First-principles data

| crystal | symmetry | system | functional | result |
|---|---|---|---|---|
| ordered GaSb0.25As0.75 | P-43m, no. 215 | lattice fixed to that of In4SbAs3 | PBEsol+D3(BJ) | shear modulus (Hill average) 28.49 GPa; Young's modulus (Hill average) 59.33 GPa; elastic constant C11 53.39 GPa; elastic constant C12 5.64 GPa; elastic constant C44 32.06 GPa; Poisson's ratio (Hill average) 0.041 |
| Pb3Si5 | Amm2, no. 38 | - | MACE-MPA-0 (machine-learned potential) | shear modulus (Hill average) 9.84 GPa; Young's modulus (Hill average) 27.54 GPa |
| beta-LiPb | - | - | PET-OMat-S (machine-learned potential) | shear modulus (Hill average) 18.70 GPa; Young's modulus (Hill average) 47.27 GPa; elastic constant C11 65.32 GPa; elastic constant C12 17.37 GPa; elastic constant C44 15.82 GPa; Poisson's ratio (Hill average) 0.264 |
| magnesium silicon arsenide (MgSiAs2) | R-3m, no. 166 | - | PET-MAD-S 1.6 (machine-learned potential) | shear modulus (Hill average) 46.94 GPa; Young's modulus (Hill average) 116.9 GPa; elastic constant C11 141.0 GPa; elastic constant C12 54.26 GPa; elastic constant C13 40.24 GPa; elastic constant C33 137.3 GPa |